DFT results

SnPd2Li [Fm-3m] was studied in r²SCAN, where its electronic density of states near the Fermi level (within about 0.4 eV) equals 0.381 states/eV per atom.